Within TPSS, rhombohedral Li$_{2}$TaSbO$_{6}$ in No. 146 is found to have a m$_{e}$* of 0.68 m0. Within MS2, a 2D form of TiSn$_{2}$S$_{3}$Se$_{3}$ is found to have a m$_{e}$* of 0.40 m0. Within PBE, ZnAl$_{2}$O$_{4}$ spinel (biaxially strained by -2.4% in the (001) plane) (remark: doubtful: the differences between the cells may be largely numerical noise or rounding) is found to have a m$_{e}$* of 0.35 m0. rhombohedral YAl$_{4}$N$_{5}$ in No. 166 was studied in r²SCAN, where its m$_{e}$* equals 0.52 m0.